Calculated properties

According to SevenNet-0 (machine-learned potential), Ca<sub>2</sub>Sb<sub>2</sub>O<sub>7</sub> (space group C2/m) has a lowest zone-centre optic mode frequency (negative when imaginary) of 83.83 cm⁻¹.

According to r²SCAN, MgHg<sub>2</sub>S<sub>3</sub> (space group P3m1) has a lowest zone-centre optic mode frequency (negative when imaginary) of 18.62 cm⁻¹.

According to HSE, Mg<sub>3</sub>AgAl<sub>3</sub>Ge<sub>2</sub> (space group P-62m) has a computed energy band gap of 0.0 eV.

According to PBEsol+DMFT, HfVF<sub>6</sub> (space group Fm-3m) (fixed HfNbF<sub>6</sub> cell) has a maximum dynamically screened moment of a d shell in the paramagnetic state of 2.969 μ_B and a largest unscreened (instantaneous) d-shell local moment of 2.999 μ_B.